Simulation summary

| Crystal | Space group | System | Functional | Remark | Result |
|---|---|---|---|---|---|
| monoclinic Ga2O3 | - | Li_Ga, -2 charge state, on the gallium site with 6 oxygen neighbors between 1.94 and 2.07 Å | r2SCAN meta-GGA | - | average Bader charge of 3 O atoms 2.0 Å from the defect center -1.30 e; Bader charge on a single O atom at 2.1 Å from the defect centre -1.31 e; average Bader charge of 2 O atoms 2.3 Å from the defect center -1.31 e; average Bader charge of 2 Ga atoms 3.0 Å from the defect center 1.99 e; Bader charge of one Ga atom 3.1 Å from the defect center (lower value of the 2 types at that distance) 1.91 e; q_Bader(Ga) at 3.1 Å from the defect centre (mean of 2 atoms, higher-valued of 2 distinct sets there) 2.00 e |
| hydroxylated α-cristobalite SiO2(101) (4.9 single silanols/nm²) | - | reaction O-H* + MoO2Cl2 → O-MoO2Cl* + HCl at a full inhibitor layer of (dimethylamino)trimethylsilane (bound by SiMe3(NMe2) + H* → SiC3H9* + C2H7N; 2.5 per nm²), less one molecule per cell,, A = 1.63 nm² per cell | r2SCAN+rVV10 | not checked against measurements | apparent activation energy relative to the separated reactants 0.07 eV; energy barrier with respect to the adsorbed state 0.84 eV; energy of the adsorbed products relative to the separated reactants -0.26 eV; reaction energy from the separated reactants to the separated products -0.09 eV |
| dissociation of adsorbed Al(CH3CH(CH2)CH3)2Cl into adsorbed Al(CH3CH(CH2)CH3)Cl and CH3CH(CH2)CH3 on Al/Co-terminated CoAl(110) | - | - | RPBE//rev-vdW-DF2 | no saddle, as the path falls straight to the products; the top lies below the separated reactants or products | activation energy along the proposed path, from the adsorbed reactant -0.02 eV; E_max(proposed path) − E(gas-phase reactant) -0.22 eV |
| a-Ga-Zn-O (cation ratio Ga:Zn = 5:1) | - | Ga atom (bonded to 5 O at 1.86 to 2.02 Å), undefected host, quenched structure no. 1 | r2SCAN meta-GGA | such values missed their lab check; a learned potential made the glass | ⁷¹Ga quadrupole coupling C_Q (eQV_zz/h) 15.1 MHz; η_Q 0.62 |
| quartz-type GeO2 | - | B_Ge, charge 0, spin 1/2, about C1 symmetry, nucleus: O with 1 Ge at 1.78 Å, with the most spin | HSE06 hybrid DFT | - | ¹⁷O hyperfine coupling (A_xx + A_yy + A_zz)/3 -37.1 MHz; ¹⁷O anisotropic hfi parameter (A∥ − a)/2 -138 MHz; ¹⁷O NQCC -15.0 MHz; quadrupolar asymmetry parameter η_Q 0.81; spin-up minus spin-down electron count in the atom's Voronoi cell 0.959 electrons; s-orbital spin population in the atom's PAW sphere 0.012 electrons |
| wurtzite GaN alloyed with Y at 33.3% of the cation sites | - | (0001) film with ε_xx = ε_yy = -3% in the film plane, one Ga32Y16N48 SQS supercell, all dipoles reversed together via the layered hexagonal structure | r2SCAN+rVV10 | not checked against measurements | transition-state energy for polarization switching, relative to the initial polar state 433.6 meV per formula unit; ΔE(reversed − initial), same dopant site occupancy 2.9 meV per formula unit |
| gas-phase reaction CH3CH2OH + Si(O)(OSiH3)3 → CH2CH2OH + Si(OH)(OSiH3)3 | - | second reactant: a molecular model of a non-bridging oxygen, which is an Si-O radical; surface modeled: silica | ωB97M-V//ωB97X-D3(BJ) | not checked against measurements | H(TS) − H(separated reactants) at 298 K on the doublet (S = 1/2) surface -24.1 kJ mol⁻¹ |
| InGaZnO4 | P2/m, No. 10 | Cr_Ga, ordered cations, ground-state configuration in each charge state | HSE06 hybrid DFT | not checked against measurements | relaxation volume of the defect with charge 0 0.7 Å^3 |
| Al | Fm-3m, No. 225 | Ti substituting for Al at the (111) coherent twin boundary | r2SCAN (VASP) | - | relaxation volume at a bulk-like site far from the fault plane 1.0 Å^3 |
| Si | Fd-3m | ordered alloy with Mg on 1 of 16 Si sites, neutral Si15Mg cell of symmetry F-43m, in tension along [111], other stresses relaxed | DFT (PBEsol) | the structure may change to another form before the highest stress | true axial stress σ_t under 14.4% tensile strain 13.1 GPa; true axial stress σ_t under 15% tensile strain 13.5 GPa; true axial stress σ_t under 16.2% tensile strain 14.0 GPa; true axial stress σ_t under 16.6% tensile strain 14.2 GPa; true axial stress σ_t under 16.9% tensile strain 14.3 GPa; true axial stress σ_t under 17.2% tensile strain 14.5 GPa |
| PtSi | Pnma, No. 62 | V_Pt | RPBE + dilute-defect thermodynamics | not checked against measurements; the crystal distorts easily, so it may depend on the cell | effective energy of formation of the defect at low temperature, stoichiometric crystal 0.29 eV |
| an isolated pair of neutral Ga and Mo atoms | - | lowest electronic state found, the interaction energy over the bare nuclei's repulsion | scalar-relativistic r2SCAN | not checked against measurements | screening function φ(0.7 Å) 0.0224; screening function φ(0.8 Å) 0.0152; screening function φ(0.9 Å) 0.0107; screening function φ(1 Å) 0.00760; screening function φ(1.1 Å) 0.00540; screening function φ(1.2 Å) 0.00383 |
| Au | Fm-3m, No. 225 | under (001)[110] shear, all other stress components relaxed | r2SCAN meta-GGA | past the first instability in r2SCAN | Cauchy shear stress at 10.5% shear strain 1.64 GPa; Cauchy shear stress at 12.2% shear strain 1.70 GPa; Cauchy shear stress at 14% shear strain 1.71 GPa; Cauchy shear stress at 15.8% shear strain 1.66 GPa; Cauchy shear stress at 17.5% shear strain 1.58 GPa |
| AlH2(acac)* on Mo(110) | - | acac: acetylacetonate | RPBE//rev-vdW-DF2 | the same calculation in rev-vdW-DF2 missed its lab check; some starts fell apart, so it may be short-lived | ΔE_ads (negative for stable adsorption) -1.44 eV; formation energy referenced to solid Al and gas-phase CH4, H2O and H2 3.74 eV |
| aqueous-phase reaction between CH3C(O)OOH and SiH2(OH)(PH2) forming CH3COOH and SiH2(OH)(OPH2) | - | pure water as a continuum only, non-dissociated solutes at 1 mol/L | LC-ωPBE-D3(BJ)/SMD//B3LYP-D4 | checked against only a few measurements | ΔG of reaction (25 °C) -394.1 kJ mol⁻¹ |
| perovskite SrTiO3 with 2 substitutional La_Sr and 1 V_Sr in 8 formula units | - | most stable of the configurations tested, unstressed P-4m2 structure | r2SCAN+rVV10 | not checked against measurements | mean distance between lanthanum and its coordinating neighbours 2.662 Å; shortest La–ligand distance 2.578 Å; effective coordination number (ECoN) of La 11.3; maximum displacement of lanthanum atoms from their ideal sites 0.00 Å; mean distance between strontium and its coordinating neighbours 2.726 Å; shortest Sr–ligand distance 2.587 Å |
| a Si dangling bond (backed by two C and one N) near the interface of nitrided SiO2 on 4H-SiC(11-20) | - | 0.6 Å into the 4H-SiC from interface 1, total charge 0, reaction: Si-H + HF → Si-F + H2 | r2SCAN + transition-state theory with a kT/h prefactor | one path at one site in one model; the products have a lower arrangement; not checked against measurements | zero-point-corrected log10 of the reverse reaction rate in s⁻¹ at 125 °C -9.6; zero-point-corrected log10 of the reverse reaction rate in s⁻¹ at 400 °C -0.2 |
| gaseous Fe(acac)2 | - | name: bis(acetylacetonato)iron | ωB97X-D3(BJ) | - | distance from central Fe to ligand O 1.974 Å; smallest O–Fe–O valence angle 91 deg; ∠(O–Fe–O)_max 120 deg |
| reaction Cu(hfac)2(g) + 2 Al(CH3CH(CH2)CH3)3(g) → CuAl2(s) + 3/2 CF3CHCHC(CF3)O(g) + 6 CH3C(CH2)CH3(g) + HCHO(g) + 3/2 CO(g) + 3 HF(g) | - | hfac: hexafluoroacetylacetonate | RPBE//rev-vdW-DF2 | this method missed its lab check, putting depositions too far uphill | reaction energy (electronic) 1.48 eV; Δ_rG at 200 °C, p_i = 1 bar for every gas -7.03 eV; Δ_rG at 300 °C, p_i = 1 bar for every gas -8.65 eV; Δ_rG at 400 °C, p_i = 1 bar for every gas -10.27 eV |
| amorphous HfO2 with 6.7 OH per nm² | - | MoO2Cl2 adsorbed on a full inhibitor layer of aniline (bound by aniline + OH* → C6H6N* + H2O; 4.2 per nm²), less one molecule per cell,, 1.19 nm² cell | transition-state theory on r2SCAN+rVV10 | not checked against measurements; one patch of a glass that a learned potential made; the adsorbed precursor has a lower state, perhaps behind a barrier; with estimated vibrations | Arrhenius activation energy of molecular desorption at 400 °C 1.28 eV; log10 of the attempt frequency for molecular desorption in s⁻¹ at 400 °C 18.3; log10 of the rate constant for non-dissociative desorption in s⁻¹ at 250 °C 6.0; log10 of the rate constant for non-dissociative desorption in s⁻¹ at 400 °C 8.7; log10 of the rate constant for non-dissociative desorption in s⁻¹ at 550 °C 10.5 |
| Si0.5Ge0.5(100) slab with one Si-bound OH and one Ge-bound H per dimer, alternating between the two sides of the row | - | C atom (in C2H4O2; bonded to 3 H and C) of reacted acetic acid (inserted into a surface Ge-Si bond), surface coverage 0.82 nm⁻² | HSE06 ΔSCF on r2SCAN+rVV10 geometries | one random arrangement of the alloy; other products may be lower | C 1s binding energy (referenced to the vacuum level of the adsorbate-free surface, calibrated to one measured line) 289.41 eV |
| CHCCHCHCCH on Ru(10-11) | - | - | rev-vdW-DF2 | this method missed its lab check | ΔE_ads (negative for stable adsorption) -6.84 eV; formation energy (reference species: CH4(g), H2(g)) 4.57 eV |
| Si–N bond rupture upon HF attack on the silicon nitride model compound SiH(OH)2-NHSiH3 in aqueous media | - | 3 additional explicit water molecules, 1 M etchant, associative mechanism | PBE0-D3(BJ)/SMD//B3LYP-D4 | this method missed its lab check; the change with temperature is unreliable; ωB97M-V's Si-N barriers are far below those from measured etch rates | log10 of the per-bond transition state theory rate in s⁻¹ at 80 °C in 1 M etchant 3.5 |
| HfZrO4 | Pc | Ta on Hf's site next to interstitial H, polar orthorhombic phase, Hf and Zr in alternate (001) planes, charge -2, C1 symmetry, local vibrational mode: the highest of 3 | HSE06 at r2SCAN's lattice | - | harmonic wavenumber 1836 cm^-1 |
| the gas-phase dissociation TiOI2 → TiOI + I | - | - | r2SCAN-D4//ωB97X-D3(BJ) | not checked against measurements | bond dissociation energy D_0 3.24 eV |
| electron-impact dissociative attachment of BCl3(PH3) gas forming BCl2(PH3) and Cl⁻ | - | - | CCSD(T)//ωB97X-D3(BJ) | not checked against measurements | thermodynamic threshold energy at 0 K 0.94 eV |
| Pd6/W(110) | - | most stable configuration found, no reaction with the surface | r2SCAN+rVV10 | this method missed its lab check | E_b/n relative to isolated adatoms (positive = attractive) 0.13 eV; ΔE for detaching one adatom to infinite separation on the surface 0.18 eV; binding energy per atom relative to free atoms (positive = bound) 5.17 eV; fragmentation energy into adsorbed clusters of 4 and 2 atoms 0.28 eV; fragmentation energy into adsorbed clusters of 3 and 3 atoms 0.28 eV |
| 4H-SiC | P63mc | O on C's site next to interstitial O, 4H polytype, charge +1, spin 1/2, on the hexagonal site of C, about Cs symmetry, nucleus: Si with 4 C at 1.86 to 1.89 Å, 2.97 Å from the atom with the most spin, mean of 2 alike | HSE06 hybrid DFT | this charge is never the stable one | spin-up minus spin-down electron count in the atom's Voronoi cell 0.017 electrons; s-orbital spin population in the atom's PAW sphere 0.003 electrons; PAW-sphere p spin population of the atom 0.003 electrons; integrated d spin density inside the atomic PAW sphere 0.004 electrons |
| wurtzite-type CoO(0001) surface with a bridging OH coverage of 5.7 nm⁻² (model of the native oxide of Co) | - | reaction O-H* + Hf(NMe2)4 → O-Hf(NMe2)3* + HNMe2 (Hf(NMe2)4 = tetrakis(dimethylamido)hafnium) at a full inhibitor layer of aniline (bound by aniline + OH* → C6H6N* + H2O; 3.6 per nm²), less one molecule per cell,, A = 1.40 nm² per cell | r2SCAN+rVV10 | not checked against measurements; other bonds change too; the reference layer relaxed to a lower form | energy of the adsorbed products relative to the separated reactants -0.92 eV; reaction energy from the separated reactants to the separated products -1.15 eV |
| N-doped amorphous Ga-Zn-O (one N_O, Ga:Zn = 1:5) | - | oxygen site, original nearest neighbors: Ga 1.82 Å, Zn 1.96 Å, Zn 2.02 Å, Zn 2.38 Å | r2SCAN meta-GGA | a learned potential made the glass; not checked against measurements, and a related check on crystals missed; a single hole may be bound too weakly; one site in one model | correlation energy U 0.54 eV |
| dissociative attachment of an electron to an isolated GaH3(py) molecule to give GaH2(py) and an atomic hydrogen anion | - | py: pyridine | PBE0-D3(BJ)//ωB97X-D3(BJ) | not checked against measurements | thermodynamic threshold energy at 0 K 2.63 eV |
| a free-standing (101) film of 4 cation layers cut from anatase (I41/amd) TiO2 | - | 2×1 cell, with 2 × (O replaced by NH) on each face per 39 Å² cell | HSE06 on r2SCAN+rVV10 geometries | not checked against measurements | surface energy per unit area (mean of both faces, relative to the crystal and free NH3 and H2O at 0 K) 1.31 J m-2; surface functionalization energy per O replaced by NH (from the bare film, reactant NH3, byproduct H2O, negative if downhill) 0.873 eV |